First-principles data

- Sn on Si's site near the interface of SiO2 on the polar faces of 4H-SiC, 1.2 Å into the amorphous SiO2 from interface 2, the C face, (000-1), of 4H-SiC against SiO2, at a site bonded to 1 C + 3 O: hybrid DFT (HSE06) (remark: one site in one model) total spin moment in charge state 0 0.00 μ_B, nearest-neighbor distance of the Sn atom, to O, charge state 0 1.893 Å, partial charge of the tin atom from intrinsic atomic orbitals, charge state 0 1.67 e
- defect complex V_O + 2 F near the heterointerface of an amorphous HfO2 film on amorphous SiO2, 1.5 Å into the amorphous SiO2 from interface 1: hybrid DFT (HSE06) (remark: one site in one model) total spin moment in charge state 0 0.00 μ_B
- interstitial Si near the interface of HfO2/SiO2 on Si(001), 2.5 Å into the amorphous HfO2 from interface 2, the first interface of SiO2 with HfO2, bonded to 1 Hf + 3 O at charge +2, bonded to 1 Hf + 3 O at charge 0: hybrid DFT (HSE06) (remark: one site in one model) total spin moment in charge state +1 1 μ_B, nearest-neighbor distance of the Si atom, to O, charge state +1 1.710 Å, partial charge of the silicon atom from intrinsic atomic orbitals, charge state +1 0.94 e, Hirshfeld spin on the main spin-bearing atom, Hf, q = +1 0.41 μ_B
- single F atom adsorbed on free-standing monolayer 2H-WS2 under −2% biaxial strain: hybrid DFT (HSE06) (remark: such sites, shapes and spins missed their lab check) net magnetic moment from spin at q = +1 0.0 μ_B, nearest-neighbour F–S distance in charge state +1 1.58 Å, elevation of the fluorine atom above the sheet's outer plane of atoms with charge +1 1.41 Å, Bader charge on F (q = +1) -0.67 e, net magnetic moment from spin at q = 0 1 μ_B, nearest-neighbour F–S distance in charge state 0 1.87 Å
- H-decorated O vacancy close to the interface of SiO2 on Si(001), 5.3 Å into the amorphous SiO2 from interface 1: hybrid DFT (HSE06) (remark: one site in one model) total spin moment in charge state 0 1 μ_B, nearest-neighbor distance of the H atom, to Si, charge state 0 1.456 Å, partial charge of the hydrogen atom from intrinsic atomic orbitals, charge state 0 -0.19 e, Hirshfeld spin on the main spin-bearing atom, Si, q = 0 0.62 μ_B
- dangling bond on a Ga atom bonded to three N, with Br added, near the interface of SiO2 on the polar orientations of GaN, 0.7 Å into the GaN from interface 1, the Ga face, (0001), of GaN against SiO2: hybrid DFT (HSE06) (remark: one site in one model; the passivant also bonds to other atoms) total spin moment in charge state +2 0.00 μ_B, nearest-neighbor distance of the Br atom, to O, charge state +2 2.026 Å, partial charge of the bromine atom from intrinsic atomic orbitals, charge state +2 0.65 e
- N vacancy decorated with 2 H atoms in the interfacial region of Si3N4 on the polar faces of Al0.25Ga0.75N, 1.2 Å into the amorphous Si3N4 from interface 1, the metal face, (0001), of Al0.25Ga0.75N against Si3N4: hybrid DFT (HSE06) (remark: one site in one model; the defect moves or rebonds away from this site) total spin moment in charge state +3 0.00 μ_B
- H interstitial near the interface of fully strained In0.5Ga0.5P on GaAs(001), 7.1 Å into the GaAs from interface 1, bonded to 1 As + 1 Ga at charge +1, bonded to 1 Ga at charge -1: hybrid DFT (HSE06) (remark: one site in one model) total spin moment in charge state -1 0.00 μ_B, nearest-neighbor distance of the H atom, to Ga, charge state -1 1.670 Å, partial charge of the hydrogen atom from intrinsic atomic orbitals, charge state -1 -0.19 e
- one N atom on free-standing monolayer h-BN with a six-atom hole (one ring) whose 6 rim atoms each carry one H, at the transition state for passing through: r²SCAN+rVV10 (remark: changing places with one of the sheet's atoms may be far easier) net spin moment 3 μ_B
- Zr-substitutional Co in freestanding ML 1T-ZrSe2: hybrid DFT (HSE06) (remark: such sites, shapes and spins missed their lab check) net magnetic moment from spin at q = 0 3 μ_B, nearest-neighbour Co–Se distance in charge state 0 2.49 Å, Bader charge on Co (q = 0) 0.87 e, net magnetic moment from spin at q = -1 2 μ_B, nearest-neighbour Co–Se distance in charge state -1 2.51 Å, Bader charge on Co (q = -1) 0.88 e
- O-vacancy–2H complex near the interface of an orthorhombic Hf0.5Zr0.5O2(100) layer on amorphous SiO2, 5.9 Å into the orthorhombic Hf0.5Zr0.5O2 from interface 1: hybrid DFT (HSE06) (remark: one site in one model; the passivant doesn't stay bonded at the defect) total spin moment in charge state +3 1 μ_B, Hirshfeld spin on the main spin-bearing atom, Zr, q = +3 0.29 μ_B
- one C atom replacing Si in the vicinity of the Al2O3/4H-SiC(0001) interface, 4.2 Å into the 4H-SiC from interface 1, the Si face, (0001), of 4H-SiC against Al2O3, at a site bonded to 4 C: hybrid DFT (HSE06) (remark: one site in one model) total spin moment in charge state 0 0.00 μ_B, d(C–C), shortest bond of the C atom, q = 0 1.666 Å, partial charge of the carbon atom from intrinsic atomic orbitals, charge state 0 -0.76 e
- N_O near the a-Al2O3/a-In3GaZn2O8 interface, 2.4 Å into the amorphous In3GaZn2O8 from interface 1, at a site bonded to 2 Ga + 1 Zn: hybrid DFT (HSE06) (remark: one site in one model; its depth differs with its charge) total spin moment in charge state +5 0.00 μ_B, nearest-neighbor distance of the N atom, to O, charge state +5 1.177 Å, partial charge of the nitrogen atom from intrinsic atomic orbitals, charge state +5 0.37 e
- one H atom on free-standing monolayer h-BN with a four-atom hole (one N and its three neighbours) whose 6 rim atoms each carry one H, at the transition state for passing through: RPBE-D3(0) on r²SCAN+rVV10 geometries (remark: changing places with one of the sheet's atoms may be far easier) net spin moment 1 μ_B
- interstitial Re inside the layer in free-standing monolayer 2H-MoS2: hybrid DFT (HSE06) (remark: the same atoms are lower as another defect; such sites, shapes and spins missed their lab check) net magnetic moment from spin at q = -1 2 μ_B, nearest-neighbour Re–S distance in charge state -1 2.23 Å, Bader charge on Re (q = -1) 0.64 e
- interstitial H near the interface of SiO2 on relaxed Si0.5Ge0.5(001), 0.3 Å into the Si0.5Ge0.5 from interface 1, bonded to 2 Si at charge +1, bonded to 1 Si at charge -1: hybrid DFT (HSE06) (remark: one site in one model) total spin moment in charge state -1 0.00 μ_B, nearest-neighbor distance of the H atom, to Si, charge state -1 1.520 Å, partial charge of the hydrogen atom from intrinsic atomic orbitals, charge state -1 -0.19 e
- near-interface Si vacancy, SiO2 on relaxed (001) Si0.75Ge0.25, 7.9 Å into the Si0.75Ge0.25 from interface 1, at a site bonded to 1 Ge + 3 Si: hybrid DFT (HSE06) (remark: one site in one model) total spin moment in charge state -2 0.00 μ_B, nearest Si–Si spacing across the vacancy for q = -2 2.60 Å
- O vacancy near the interface of amorphous HfO2 on monolayer WS2, 6.1 Å into the amorphous HfO2 from interface 2, at a site bonded to 3 Hf: HSE06+D3(BJ) (remark: one site in one model) total spin moment in charge state +1 1 μ_B, nearest Hf–Hf spacing across the vacancy for q = +1 3.47 Å, Hirshfeld spin on the main spin-bearing atom, Hf, q = +1 0.56 μ_B
- extra oxygen atom in an interstitial position near the boundary between Al2O3 (amorphous) and MoS2 (monolayer), 5.5 Å into the amorphous Al2O3 from interface 1, bonded to 2 Al + 1 O at charge +1, bonded to 3 Al at charge -2: HSE06+D3(BJ) (remark: one site in one model; its depth differs with its charge) total spin moment in charge state -2 0.00 μ_B, nearest-neighbor distance of the O atom, to Al, charge state -2 1.809 Å, partial charge of the oxygen atom from intrinsic atomic orbitals, charge state -2 -0.91 e
- O vacancy plus added NH near the interface between amorphous SiO2 and the amorphous InGaZnO4 beneath it, 6.4 Å into the amorphous InGaZnO4 from interface 1: hybrid DFT (HSE06) (remark: one site in one model; the passivant doesn't stay bonded at the defect) total spin moment in charge state +6 0.00 μ_B
- silicon monovacancy near the interface of Si3N4 with the (001) face of silicon, 9.3 Å into the Si from interface 1, at a site bonded to 4 Si: hybrid DFT (HSE06) (remark: one site in one model) total spin moment in charge state +1 1 μ_B, nearest Si–Si spacing across the vacancy for q = +1 2.87 Å, Hirshfeld spin on the main spin-bearing atom, Si, q = +1 0.48 μ_B
- O vacancy near the amorphous La2O3/amorphous SiO2 interface, 4.0 Å into the amorphous La2O3 from interface 2, at a site bonded to 4 La: hybrid DFT (HSE06) (remark: one site in one model; the defect moves or rebonds away from this site) total spin moment in charge state +2 0.00 μ_B, nearest La–La spacing across the vacancy for q = +2 3.73 Å
- V_As near the interface of coherently strained In0.5Al0.5As on In0.5Ga0.5As(001), 8.1 Å into the In0.5Al0.5As from interface 2, at a site bonded to 2 Al + 2 In: hybrid DFT (HSE06) (remark: one site in one model) total spin moment in charge state +1 0.00 μ_B, nearest In–In spacing across the vacancy for q = +1 3.08 Å
- Ga_As near the Al2O3/As-terminated GaAs(001) interface, 1.5 Å into the GaAs from interface 2, the lower As-terminated (001) face of GaAs against Al2O3, at a site bonded to 1 Al + 1 As + 2 Ga: hybrid DFT (HSE06) (remark: one site in one model) total spin moment in charge state 0 0.00 μ_B, d(Ga–Ga), shortest bond of the Ga atom, q = 0 2.417 Å, partial charge of the gallium atom from intrinsic atomic orbitals, charge state 0 0.06 e
- a Si vacancy near the interface of HfO2 on Si(001), 4.6 Å into the Si from interface 2, the lower (001) face of Si against HfO2, at a site bonded to 4 Si: hybrid DFT (HSE06) (remark: one site in one model) total spin moment in charge state +2 0.00 μ_B, nearest Si–Si spacing across the vacancy for q = +2 2.80 Å
- O vacancy near the amorphous SiO2/β-Ga2O3(-201) interface, 0.9 Å into the β-Ga2O3 from interface 2, at a site bonded to 3 Ga: hybrid DFT (HSE06) (remark: one site in one model) total spin moment in charge state +1 1 μ_B, nearest Ga–Ga spacing across the vacancy for q = +1 3.01 Å, Hirshfeld spin on the main spin-bearing atom, Ga, q = +1 0.44 μ_B
- V_N near the interface of coherently strained Al0.5Ga0.5N on GaN(0001), 4.2 Å into the GaN from interface 1, the Ga face, (0001), of GaN against Al0.5Ga0.5N, at a site bonded to 4 Ga: hybrid DFT (HSE06) (remark: one site in one model) total spin moment in charge state +3 0.00 μ_B, nearest Ga–Ga spacing across the vacancy for q = +3 3.88 Å
- missing O atom with N added, near the boundary of amorphous ZrO2 on amorphous SiO2, 1.2 Å into the amorphous ZrO2 from interface 1: hybrid DFT (HSE06) (remark: one site in one model; the defect moves or rebonds away from this site) total spin moment in charge state +3 0.00 μ_B, nearest-neighbor distance of the N atom, to O, charge state +3 1.388 Å, partial charge of the nitrogen atom from intrinsic atomic orbitals, charge state +3 -0.14 e
- Al_Ga near the a-Al2O3/a-InGaZnO4 interface, 1.1 Å into the amorphous InGaZnO4 from interface 1, at a site bonded to 4 O: hybrid DFT (HSE06) (remark: one site in one model) total spin moment in charge state 0 0.00 μ_B, nearest-neighbor distance of the Al atom, to O, charge state 0 1.771 Å, partial charge of the aluminum atom from intrinsic atomic orbitals, charge state 0 1.30 e
- one P atom on free-standing monolayer 1H-MoS2 with two S vacancies, one in each face and as close as they can be, where it lands: rev-vdW-DF2 on r²SCAN+rVV10 geometries net spin moment 1 μ_B
- one Br atom on suspended graphene containing a double vacancy with its 4 rim C atoms replaced by O, at the transition state for passing through: RPBE-D3(0) on r²SCAN+rVV10 geometries (remark: bonds of the sheet break open) net spin moment 0.00 μ_B
- F on N's site with added H near the interface of Si3N4 on the polar faces of GaN, 1.2 Å into the GaN from interface 1, the Ga face, (0001), of GaN against Si3N4: hybrid DFT (HSE06) (remark: one site in one model; its depth differs with its charge) total spin moment in charge state +3 0.00 μ_B